the niobium vanadium sulfide Nb$_3$VS$_8$ in Imm2 was studied in SevenNet-0 (machine-learned potential) (remark: doubtful: it includes the strain energy of another functional's geometry), where its NbS$_2$–VS$_2$ mixing energy (P63/mmc endmembers as reference) equals 9.978 meV atom⁻¹.